{"formula": "orthorhombic GaPtSc", "sg": "Pnma, No. 62", "xc": "r2SCAN+SOC", "remark": "not checked against measurements", "electron-phonon coupling strength λ": 0.483, "λtr (∥ a)": 0.576, "λtr (∥ b)": 0.480, "transport electron-phonon coupling strength λtr for current along c": 0.475, "logarithmic average phonon frequency ω_log [meV]": 10.8}